When ordered Pd2Sb0.5P0.5 [Cmc21] is calculated with DFT (r2SCAN), the field gradient Vzz (Sb) is -7.30 ×10²¹ V/m², the field gradient's asymmetry (Sb) is 0.03, the quadrupole coupling size (Sb) is 95.8 MHz, the highest NQR line (Sb) is 28.7 MHz, the field gradient Vzz (P) is -2.48 ×10²¹ V/m² and the field gradient's asymmetry (P) is 0.71.
We ran r2SCAN+rVV10 on BiTeI [P63mc] and found that its field gradient Vzz (Bi) is 4.94 ×10²¹ V/m², its field gradient's asymmetry (Bi) is 0.00, its quadrupole coupling size (Bi) is 50.4 MHz, its highest NQR line (Bi) is 8.40 MHz, its field gradient Vzz (Te) is -6.39 ×10²¹ V/m² and its field gradient's asymmetry (Te) is 0.00.